r²SCAN shifted to the HSE06 gap run on tetragonal HfZr₂Ni₄Bi₂Sb₂ (I4̄2m, no. 121) finished: calculated offset of the absorption onset above the band gap = 0.57 eV, photon energy at which the direct absorption coefficient reaches 10 μm⁻¹ = 1.61 eV, direct-transition absorption coefficient α(589 nm) = 43 per μm, theoretical maximum power conversion efficiency of a 0.5 μm thick solar cell from direct absorption = 15.5 %
r²SCAN+rVV10 shifted to the HSE06 gap run on monoclinic Tl₂InPaS₄ (P2/m, no. 10) finished: calculated offset of the absorption onset above the band gap = 0.68 eV, photon energy at which the direct absorption coefficient reaches 10 μm⁻¹ = 2.09 eV, direct-transition absorption coefficient α(589 nm) = 10 per μm, theoretical maximum power conversion efficiency of a 0.5 μm thick solar cell from direct absorption = 10.3 %
r²SCAN+rVV10 shifted to the HSE06 gap run on monoclinic K₂AuTlO (P2₁/m, no. 11) finished: calculated offset of the absorption onset above the band gap = 0.65 eV, photon energy at which the direct absorption coefficient reaches 10 μm⁻¹ = 1.32 eV, direct-transition absorption coefficient α(589 nm) = 34 per μm, theoretical maximum power conversion efficiency of a 0.5 μm thick solar cell from direct absorption = 5.3 %
r²SCAN shifted to the HSE06 gap run on monoclinic Zn₄MnOS₄ (Cm, no. 8) finished: calculated offset of the absorption onset above the band gap = 0.06 eV, photon energy at which the direct absorption coefficient reaches 10 μm⁻¹ = 3.86 eV, direct-transition absorption coefficient α(589 nm) = 0.00 per μm, theoretical maximum power conversion efficiency of a 0.5 μm thick solar cell from direct absorption = 9.0 %
r²SCAN shifted to the HSE06 gap run on orthorhombic Mg₂RuH₄ (Cmcm, no. 63) finished: calculated offset of the absorption onset above the band gap = 1.34 eV, photon energy at which the direct absorption coefficient reaches 10 μm⁻¹ = 3.12 eV, direct-transition absorption coefficient α(589 nm) = 0.00 per μm, theoretical maximum power conversion efficiency of a 0.5 μm thick solar cell from direct absorption = 2.3 %
r²SCAN shifted to the HSE06 gap run on Ba2Cu2ThS5 (C2/m) finished: calculated offset of the absorption onset above the band gap = 0.22 eV, photon energy at which the direct absorption coefficient reaches 10 μm⁻¹ = 3.38 eV, direct-transition absorption coefficient α(589 nm) = 1.3 per μm, theoretical maximum power conversion efficiency of a 0.5 μm thick solar cell from direct absorption = 19.4 %
r²SCAN+rVV10 shifted to the HSE06 gap run on rhombohedral IrTe₂Br (R3m, no. 160) finished: calculated offset of the absorption onset above the band gap = 0.93 eV, photon energy at which the direct absorption coefficient reaches 10 μm⁻¹ = 1.94 eV, direct-transition absorption coefficient α(589 nm) = 31 per μm, theoretical maximum power conversion efficiency of a 0.5 μm thick solar cell from direct absorption = 10.1 %
r²SCAN+rVV10 shifted to the HSE06 gap run on monoclinic SrDyAgSe₃ (P2₁/m, no. 11) (remark: 4f levels left out) finished: calculated offset of the absorption onset above the band gap = 0.62 eV, photon energy at which the direct absorption coefficient reaches 10 μm⁻¹ = 3.31 eV, direct-transition absorption coefficient α(589 nm) = 0.40 per μm, theoretical maximum power conversion efficiency of a 0.5 μm thick solar cell from direct absorption = 13.0 %
r²SCAN+rVV10 shifted to the HSE06 gap run on monoclinic GeH₃SBr₃ (Pc, no. 7) finished: calculated offset of the absorption onset above the band gap = 0.09 eV, photon energy at which the direct absorption coefficient reaches 10 μm⁻¹ = 2.78 eV, direct-transition absorption coefficient α(589 nm) = 2.0 per μm, theoretical maximum power conversion efficiency of a 0.5 μm thick solar cell from direct absorption = 22.0 %
r²SCAN+rVV10 shifted to the HSE06 gap run on monoclinic Li₂CeAcTe₄ (P2/m, no. 10) finished: calculated offset of the absorption onset above the band gap = 0.83 eV, photon energy at which the direct absorption coefficient reaches 10 μm⁻¹ = 3.15 eV, direct-transition absorption coefficient α(589 nm) = 0.20 per μm, theoretical maximum power conversion efficiency of a 0.5 μm thick solar cell from direct absorption = 10.9 %
r²SCAN+rVV10 shifted to the HSE06 gap run on Na2MnZr2Te6 (C2/m) finished: calculated offset of the absorption onset above the band gap = 0.28 eV, photon energy at which the direct absorption coefficient reaches 10 μm⁻¹ = 1.32 eV, direct-transition absorption coefficient α(589 nm) = 30 per μm, theoretical maximum power conversion efficiency of a 0.5 μm thick solar cell from direct absorption = 22.4 %
r²SCAN shifted to the HSE06 gap run on monoclinic FrLiPbO₃ (P2₁/m, no. 11) finished: calculated offset of the absorption onset above the band gap = 0.25 eV, photon energy at which the direct absorption coefficient reaches 10 μm⁻¹ = 3.49 eV, direct-transition absorption coefficient α(589 nm) = 0.00 per μm, theoretical maximum power conversion efficiency of a 0.5 μm thick solar cell from direct absorption = 6.9 %
r²SCAN+rVV10 shifted to the HSE06 gap run on tetragonal Bi₃O₂S₃ (I4/mmm, no. 139) finished: calculated offset of the absorption onset above the band gap = 0.55 eV, photon energy at which the direct absorption coefficient reaches 10 μm⁻¹ = 1.88 eV, direct-transition absorption coefficient α(589 nm) = 18 per μm, theoretical maximum power conversion efficiency of a 0.5 μm thick solar cell from direct absorption = 17.9 %
r²SCAN shifted to the HSE06 gap run on monoclinic RuPS (P2₁/c, no. 14) finished: calculated offset of the absorption onset above the band gap = 0.59 eV, photon energy at which the direct absorption coefficient reaches 10 μm⁻¹ = 1.93 eV, direct-transition absorption coefficient α(589 nm) = 14 per μm, theoretical maximum power conversion efficiency of a 0.5 μm thick solar cell from direct absorption = 16.1 %
r²SCAN shifted to the HSE06 gap run on tetragonal CuFeSe₂ (P4̄2m, no. 111) finished: calculated offset of the absorption onset above the band gap = 0.34 eV, photon energy at which the direct absorption coefficient reaches 10 μm⁻¹ = 1.98 eV, direct-transition absorption coefficient α(589 nm) = 25 per μm, theoretical maximum power conversion efficiency of a 0.5 μm thick solar cell from direct absorption = 21.7 %
r²SCAN shifted to the HSE06 gap run on tetragonal SrMgB₁₂ (P4/mmm, no. 123) finished: calculated offset of the absorption onset above the band gap = 1.75 eV, photon energy at which the direct absorption coefficient reaches 10 μm⁻¹ = 3.30 eV, direct-transition absorption coefficient α(589 nm) = 0.32 per μm, theoretical maximum power conversion efficiency of a 0.5 μm thick solar cell from direct absorption = 4.5 %
r²SCAN shifted to the HSE06 gap run on orthorhombic TlCeCuS₃ (Cmcm, no. 63) finished: calculated offset of the absorption onset above the band gap = 0.17 eV, photon energy at which the direct absorption coefficient reaches 10 μm⁻¹ = 2.09 eV, direct-transition absorption coefficient α(589 nm) = 10 per μm, theoretical maximum power conversion efficiency of a 0.5 μm thick solar cell from direct absorption = 25.4 %
r²SCAN shifted to the HSE06 gap with spin–orbit coupling run on orthorhombic Cd₂At₃Br (Pmm2, no. 25) finished: calculated offset of the absorption onset above the band gap = 0.10 eV, photon energy at which the direct absorption coefficient reaches 10 μm⁻¹ = 2.64 eV, direct-transition absorption coefficient α(589 nm) = 4.9 per μm, theoretical maximum power conversion efficiency of a 0.5 μm thick solar cell from direct absorption = 29.3 %
r²SCAN+rVV10 shifted to the HSE06 gap run on orthorhombic BaSm₂Te₄ (Pnma, no. 62) (remark: 4f levels left out) finished: calculated offset of the absorption onset above the band gap = 0.67 eV, photon energy at which the direct absorption coefficient reaches 10 μm⁻¹ = 2.59 eV, direct-transition absorption coefficient α(589 nm) = 1.5 per μm, theoretical maximum power conversion efficiency of a 0.5 μm thick solar cell from direct absorption = 16.1 %
r²SCAN+rVV10 shifted to the HSE06 gap run on orthorhombic NaAgHgBr₄ (Imma, no. 74) finished: calculated offset of the absorption onset above the band gap = 0.41 eV, photon energy at which the direct absorption coefficient reaches 10 μm⁻¹ = 2.99 eV, direct-transition absorption coefficient α(589 nm) = 0.15 per μm, theoretical maximum power conversion efficiency of a 0.5 μm thick solar cell from direct absorption = 13.6 %
r²SCAN+rVV10 shifted to the HSE06 gap run on orthorhombic CsDyZnTe₃ (Cmcm, no. 63) (remark: 4f levels left out) finished: calculated offset of the absorption onset above the band gap = 0.17 eV, photon energy at which the direct absorption coefficient reaches 10 μm⁻¹ = 2.84 eV, direct-transition absorption coefficient α(589 nm) = 0.013 per μm, theoretical maximum power conversion efficiency of a 0.5 μm thick solar cell from direct absorption = 15.4 %
r²SCAN+U shifted to the HSE06 gap run on tetragonal Na₂FeF₆ (I4/mmm, no. 139) finished: calculated offset of the absorption onset above the band gap = 0.18 eV, photon energy at which the direct absorption coefficient reaches 10 μm⁻¹ = 2.60 eV, direct-transition absorption coefficient α(589 nm) = 1.5 per μm, theoretical maximum power conversion efficiency of a 0.5 μm thick solar cell from direct absorption = 17.7 %
r²SCAN+rVV10 shifted to the HSE06 gap run on monoclinic Li₂CaThTe₄ (P2/m, no. 10) finished: calculated offset of the absorption onset above the band gap = 0.87 eV, photon energy at which the direct absorption coefficient reaches 10 μm⁻¹ = 2.71 eV, direct-transition absorption coefficient α(589 nm) = 0.27 per μm, theoretical maximum power conversion efficiency of a 0.5 μm thick solar cell from direct absorption = 11.3 %
r²SCAN+rVV10 shifted to the HSE06 gap run on triclinic C₁₀H₆N₄O₅Zn (P1̄, no. 2) finished: calculated offset of the absorption onset above the band gap = 0.03 eV, photon energy at which the direct absorption coefficient reaches 10 μm⁻¹ = 3.12 eV, direct-transition absorption coefficient α(589 nm) = 0.00 per μm, theoretical maximum power conversion efficiency of a 0.5 μm thick solar cell from direct absorption = 9.1 %
r²SCAN+rVV10 shifted to the HSE06 gap run on rhombohedral Fr₄HgAs₂ (R3̄m, no. 166) finished: calculated offset of the absorption onset above the band gap = 1.09 eV, photon energy at which the direct absorption coefficient reaches 10 μm⁻¹ = 2.30 eV, direct-transition absorption coefficient α(589 nm) = 7.1 per μm, theoretical maximum power conversion efficiency of a 0.5 μm thick solar cell from direct absorption = 9.2 %
r²SCAN+rVV10 shifted to the HSE06 gap run on monoclinic NpOBr₂ (Cm, no. 8) finished: calculated offset of the absorption onset above the band gap = 0.16 eV, photon energy at which the direct absorption coefficient reaches 10 μm⁻¹ = 2.82 eV, direct-transition absorption coefficient α(589 nm) = 0.00 per μm, theoretical maximum power conversion efficiency of a 0.5 μm thick solar cell from direct absorption = 7.7 %
r²SCAN+U shifted to the HSE06 gap run on monoclinic Ba₅Mo₂O₁₀ (Cc, no. 9) finished: calculated offset of the absorption onset above the band gap = 0.11 eV, photon energy at which the direct absorption coefficient reaches 10 μm⁻¹ = 4.05 eV, direct-transition absorption coefficient α(589 nm) = 2.8 per μm, theoretical maximum power conversion efficiency of a 0.5 μm thick solar cell from direct absorption = 18.8 %
r²SCAN+rVV10 shifted to the HSE06 gap run on triclinic C₁₂H₉BrN₄O (P1̄, no. 2) finished: calculated offset of the absorption onset above the band gap = 0.05 eV, photon energy at which the direct absorption coefficient reaches 10 μm⁻¹ = 3.19 eV, direct-transition absorption coefficient α(589 nm) = 0.00 per μm, theoretical maximum power conversion efficiency of a 0.5 μm thick solar cell from direct absorption = 3.1 %
r²SCAN+rVV10 shifted to the HSE06 gap run on monoclinic ScTaS₄ (P2/m, no. 10) finished: calculated offset of the absorption onset above the band gap = 0.12 eV, photon energy at which the direct absorption coefficient reaches 10 μm⁻¹ = 2.05 eV, direct-transition absorption coefficient α(589 nm) = 14 per μm, theoretical maximum power conversion efficiency of a 0.5 μm thick solar cell from direct absorption = 21.5 %
r²SCAN shifted to the HSE06 gap run on tetragonal ZnAs₂ (I4₁22, no. 98) finished: calculated offset of the absorption onset above the band gap = 0.54 eV, photon energy at which the direct absorption coefficient reaches 10 μm⁻¹ = 2.24 eV, direct-transition absorption coefficient α(589 nm) = 5.7 per μm, theoretical maximum power conversion efficiency of a 0.5 μm thick solar cell from direct absorption = 18.1 %
r²SCAN+rVV10 shifted to the HSE06 gap run on Sn2GeBr6 (P-3m1) finished: calculated offset of the absorption onset above the band gap = 0.57 eV, photon energy at which the direct absorption coefficient reaches 10 μm⁻¹ = 3.70 eV, direct-transition absorption coefficient α(589 nm) = 0.00 per μm, theoretical maximum power conversion efficiency of a 0.5 μm thick solar cell from direct absorption = 5.7 %
r²SCAN+rVV10 shifted to the HSE06 gap run on monoclinic TlPaI₆ (C2/m, no. 12) finished: calculated offset of the absorption onset above the band gap = 0.32 eV, photon energy at which the direct absorption coefficient reaches 10 μm⁻¹ = 2.82 eV, direct-transition absorption coefficient α(589 nm) = 0.00 per μm, theoretical maximum power conversion efficiency of a 0.5 μm thick solar cell from direct absorption = 8.3 %